Within transition-state theory on HSE06-D3(BJ)//r2SCAN+rVV10, Mo(CO)6 adsorbed on a full inhibitor layer of 1,3-dimethylimidazol-2-ylidene (bound by IMe + H* → C5H9N2*; 0.7 per nm²) on non-crystalline SiO₂ with 4.1 surface OH groups per square nanometer (1.45 nm² slab cell, gas phase at 10 Pa) (remark: not checked against measurements; one patch of a glass that a learned potential made; the slab has a lower form; with estimated vibrations) is found to have a log10 θ_eq of the intact molecule at 250 °C, neglecting reactions of -7.0. A Ga atom (bonded to 4 O; 3.58 Å from the defect) at an O vacancy holding two H (charge +2; as one H on metal and a hydroxyl; the missing O was bonded to 2 In and 1 Ga; nearest metals Ga at 1.8 Å, In at 2.3 Å, In at 2.4 Å, Ga at 3.2 Å and In at 3.4 Å) in amorphous InGaZnO4 of low density (5.24 g/cm³) was studied in LAK on r2SCAN geometries (remark: such values missed their lab check; a learned potential made the glass), where its ⁷¹Ga quadrupole coupling C_Q (eQV_zz/h) equals 23.5 MHz.